Simulation summary

hydrolysis of Si(OSiH₃)F₂–OSiH₃ (a cluster mimicking SiO₂) at the Si–O bond promoted by HF(aq) (3 additional explicit waters, etchant concentration 1 mol/L, associative mechanism, alternative to the lowest-energy path located) was studied in ωB97M-V/SMD//B3LYP-D4 (remark: this method missed its lab check), where its Gibbs free energy barrier at 25 °C (largest rise from the reactants or any preceding minimum) equals 61.4 kJ/mol.

Within ωB97M-V/C-PCM//B3LYP-D4, the aqueous cleavage of the In-O bond of [In(OH)3-OSi(OH)3]⁻ (a cluster model of a silicate of In) by water (hydrolysis in pure water, 3 additional explicit water molecules) (remark: this method missed its lab check; the metal has fewer neighbors than in many solids, so may react far more easily than its film; the metal may hold too few waters; ωB97M-V's barriers on metals are below measured ones; forms with a further bridge, which can be much lower, were left out) is found to have a Gibbs free energy barrier at 25 °C (largest rise from the reactants or any preceding minimum) of 21.9 kJ/mol and a log10 k (Eyring, per bond, k in s⁻¹, 25 °C, pure water) of 9.0.